Calculated properties

NiAsS (Pmn21) | DFT (LDA) | formation energy per atom -0.48 eV per atom
Y3ScAu4 (P4/mmm) | r²SCAN+SOC | formation energy per atom -0.95 eV per atom
K2SiF2Cl4 (C2/m) | WC | formation energy per atom -2.23 eV per atom
Ba2AuAlO4 (P4/mmm) | DFT-PBEsol | formation energy per atom -2.36 eV per atom
Ba2HgO2Br2 (C2/m) | DFT-r2SCAN | formation energy per atom -2.25 eV per atom
MnCdZnO3 (P-3m1) | vdW-DF2 (remark: not the ground state) | formation energy per atom -1.40 eV per atom
SrAuSn3 (I4mm) | rSCAN (remark: doubtful: it includes the strain energy of another functional's geometry) | formation energy per atom -0.43 eV per atom
Rb2Na2MgZn3As4 (Fmm2) | DFT-r2SCAN | formation energy per atom -0.59 eV per atom
NiPtBr6 (R-3) | DFT-PBEsol (remark: not the ground state) | formation energy per atom -0.39 eV per atom
alpha′-Ag3In (Pm-3m) | PET-OMat-S (machine-learned potential) | formation energy per atom -0.05 eV per atom
LaCuPdIn (R3m) | DFT (LDA) (remark: doubtful: it includes the strain energy of another functional's geometry) | formation energy per atom -0.48 eV per atom
ScTi2InC (P4/mmm) | DFT (LDA) | formation energy per atom -0.65 eV per atom
Hf2MnN (Cmcm) | mBEEF (remark: doubtful: it includes the strain energy of another functional's geometry) | formation energy per atom -0.93 eV per atom
Ti2V2NiZn (I-4m2) | BEEF-vdW | formation energy per atom -0.06 eV per atom
VCu3 (Pm-3m) | DFT-r2SCAN | formation energy per atom 0.17 eV per atom
Au2P2SeS3 (P1) | HSE06+D3(BJ) | formation energy per atom -0.09 eV per atom
TiNbCSi (Pmm2) | DFT-r2SCAN | formation energy per atom -0.34 eV per atom
Ga2Al2As3Sb (C2) | DFT-PBEsol | formation energy per atom -0.29 eV per atom
La2AsSe (P4/mmm) | DFT-r2SCAN | formation energy per atom -2.11 eV per atom
HfAuZn2 (F-43m) | SCAN | formation energy per atom -0.39 eV per atom
ZrTaNb2 (Fm-3m) | DFT-r2SCAN | formation energy per atom 0.08 eV per atom
SrRh2Sn2 (I4/mmm) | DFT-r2SCAN | formation energy per atom -0.67 eV per atom
TaW5Nb2 (I4/mmm) | PET-OMat-S (machine-learned potential) | formation energy per atom -0.05 eV per atom
Zr3Ga (Pm-3n) | DFT (LDA) | formation energy per atom -0.36 eV per atom